crystal, case, method, remark, result
phenylamine adsorbed on an unpassivated titanium (0001) surface, "molecular adsorbate, areal density 0.84 nm⁻²", vdW-DF2, -, shortest bond from adsorbate C to surface Ti 2.29 Å
CHCHCHCHCH adsorbed on the N/Ti-terminated TiN(100) surface, -, rev-vdW-DF2, -, shortest bond from adsorbate C to surface Ti 2.11 Å; shortest bond from adsorbate H to surface Ti 1.99 Å; longest C-C bond length within the adsorbate 1.44 Å
Ti(C6H6)2 on Si-terminated TiSi(210) (b < c < a setting), -, rev-vdW-DF2, -, shortest bond from adsorbate C to surface Ti 2.47 Å; longest Ti-C bond length within the adsorbate 2.28 Å; longest C-C bond length within the adsorbate 1.45 Å
pyridine adsorbed on bare C54-TiSi2(001), "molecular adsorbate, areal density 0.64 nm⁻²", r2SCAN+rVV10, "the thin slab distorts; the surface is metastable, as it has a lower form", shortest bond from adsorbate C to surface Ti 2.53 Å; shortest bond from adsorbate N to surface Ti 2.29 Å; shortest bond from adsorbate C to surface Si 1.97 Å; shortest bond from adsorbate N to surface Si 1.96 Å; largest change in C-N bond length on adsorption 0.157 Å; largest change in C-C bond length on adsorption 0.100 Å
CH3C adsorbed at the Al-terminated γ-TiAl(110) surface, -, rev-vdW-DF2, -, shortest bond from adsorbate C to surface Ti 2.08 Å; shortest bond from adsorbate C to surface Al 2.11 Å; C-C bond length within the adsorbate 1.54 Å; longest C-H bond length within the adsorbate 1.11 Å
CH2 adsorbed on the Si/Ti-terminated Ti5Si3(0001) surface, -, rev-vdW-DF2, the program warned about an electronic state, shortest bond from adsorbate C to surface Ti 2.10 Å; shortest bond from adsorbate H to surface Ti 2.13 Å; C-H bond length within the adsorbate 1.12 Å